Calculated properties

HISS predicts that the (11-20) surface of RbGaSbH [P3m1] (6.5 Å film) has an electron affinity of 2.47 eV.
DFT-r2SCAN predicts that the (100) surface plane of orthorhombic Ba2CdBi2 [Cmc21] (film thickness 5.0 Å) has an electron affinity of 1.59 eV.
DFT-r2SCAN gives the (11-20) surface of Na2ScO6I [R-3] (11.0 Å film) an electron affinity of 5.07 eV.
DFT-HSE06 gives the (100) surface plane of tetragonal Y2NBi [P4/nmm] (film thickness 4.5 Å) an electron affinity of 2.60 eV.
DFT-PBEsol gives the (001) surface plane of rocksalt SrS (film thickness 17.9 Å) an electron affinity of 2.25 eV.
N12-SX gives the (010) surface plane of orthorhombic CaO2 [Pna21] (film thickness 3.6 Å) an electron affinity of 1.50 eV.
DFT (LDA) gives the (100) surface of PbSn4S5 [I4] (4.6 Å film) an electron affinity of 4.31 eV.
DFT-r2SCAN predicts that the (100) surface of Ga2AlN2P [Imm2] (10.2 Å film) has an electron affinity of 3.58 eV.